DFT results

formula, system, method, remark, nuclear quadrupole coupling constant C_Q of ¹⁷O [MHz]
a-InGaZnO (In:Ga:Zn = 3:2:1), "O atom (bonded to 3 In and 1 Zn; 3.33 Å from the defect) at an O vacancy holding one H (charge -1; as H on metal; the missing O was bonded to 1 In, 1 Ga and 2 Zn; nearest metals Ga at 1.8 Å, Zn at 1.8 Å, In at 2.4 Å, Zn at 2.4 Å and Ga at 2.6 Å)", LAK on r2SCAN geometries, "such values missed their lab check; a learned potential made the glass; it may ionize in a larger cell; metals trap two of the electrons, and in HSE06 such forms are almost never as stable as charge +1", -2.19